Y3MgCo2 (P4/mmm) was studied in r2SCAN, where its permittivity at 633 nm (ε1) equals 4.5 and its permittivity at 633 nm (ε2) equals 18.
WNi3Rh (P21/m) was studied in r2SCAN, where its elastic constant (C46) equals 14.3 GPa.
Within r2SCAN, Cm4Si3S12 (R3c) is found to have a mean Bader basin volume (Cm) of 19.5 Å³, a mean Bader basin volume (Si) of 5.5 Å³ and a mean Bader basin volume (S) of 26.7 Å³.
Within r2SCAN, ZrPd2Au (Pmmn) is found to have a nearest neighbours (Pd–Au) of 2.83 Å and a nearest neighbours (Zr–Pd) of 2.84 Å.
Within HSE06, Ag2TcF8 (C2/m) is found to have a calculated gap of one spin of 3.97 eV.
Within r2SCAN, CsTl2(CO3)2 (P-1) is found to have a wavelength (dip in reflectance) of 530 nm and a reflectance (dip in reflectance) of 8 %.
Within r2SCAN, YUPt6 (P4/mmm) is found to have a permittivity at 633 nm (ε1) of 26 and a permittivity at 633 nm (ε2) of 21.
Within r2SCAN, Hf3V8Mo (P3m1) is found to have a shear modulus of 9.1 GPa, a Young's modulus of 26.9 GPa, a Poisson ratio of 0.47, a density of 9.24 g/cm³, a hydrostatic bulk modulus of 170 GPa and a universal anisotropy index of 4.3.
Within r2SCAN+U, RbCr(C2O4)2·2H2O (C2/m) is found to have an elastic constant (C11) of 29.9 GPa, an elastic constant (C12) of 16.4 GPa, an elastic constant (C13) of 15.3 GPa, an elastic constant (C22) of 56.7 GPa, an elastic constant (C23) of 12.9 GPa and an elastic constant (C33) of 43.0 GPa.
Within r2SCAN+rVV10, BeSeO4·4H2O (Cmce) is found to have a mean electron mass of 0.69 m_e.
Within r2SCAN, Ta3V2Ge3 (P63/mcm) is found to have a net moment of 0.00 μB/atom.
Within r2SCAN, La10GaSi5 (C2) is found to have a net moment of 0.00 μB/atom.
Within r2SCAN+U+rVV10 shifted to the HSE06 gap, Mn3F8 (Cc) is found to have an onset of direct absorption at 1 per μm of 3.05 eV, a calculated onset above band gap of 0.07 eV, an onset of direct absorption at 10 per μm of 3.35 eV, a direct absorption at 589 nm of 0.00 per μm and an efficiency of an ideal solar cell 0.5 μm thick by direct absorption of 3.3 %.
Rb3CuF7 (P4/mbm) was studied in r2SCAN, where its calculated band gap equals 0.00 eV.
Rb2KCu2Br7 (I4/mmm) was studied in HSE06, where its calculated band gap equals 0.00 eV.
Cr4Mn2Ga3N3 (C2/c) was studied in r2SCAN, where its net moment equals 0.00 μB/atom.
Within r2SCAN+rVV10, IrSF (P3m1) is found to have a mean electron mass of 1.80 m_e.
KNa2Sn2Cl7 (Imm2) was studied in r2SCAN+rVV10, where its energy above hull equals 70 meV/atom, its cohesive energy equals 3.26 eV/atom, its density equals 2.69 g/cm³ and its formation energy with spin-orbit coupling equals -1.650 eV/atom.
CuZn2SbSe4 (I-42m) was studied in r2SCAN+rVV10, where its nearest neighbours (Cu–Se) equals 2.40 Å, its nearest neighbours (Zn–Se) equals 2.47 Å and its nearest neighbours (Sb–Se) equals 2.77 Å.
BaAgScSe3 (Pnma) was studied in r2SCAN+rVV10, where its hole mass (along b) equals 0.30 m_e, its hole mass (along c) equals 1.1 m_e and its hole mass (along a) equals 1.6 m_e.
Within r2SCAN+rVV10, CaF (P4/nmm) is found to have a states at the Fermi level of 0.27 per eV per atom.
Within r2SCAN, Y2Ni9Ga (Cmmm) is found to have an energy of formation of -0.38 eV/atom.
Within r2SCAN, Mn3Ru (Immm) is found to have a log moment slope with log volume of 0.72 and a hydrostatic bulk modulus of 128 GPa.
Within r2SCAN, Zr2Cu2Au (P4/mbm) (remark: metallic, and in good metals electrons carry most of the heat) is found to have a bulk over shear modulus of 2.40, a longitudinal sound speed of 4.79 km/s, a transverse sound speed of 2.48 km/s, a mean sound speed of 2.78 km/s, a Debye temperature of 321 K and a minimum lattice thermal conductivity of 0.82 W/(m K).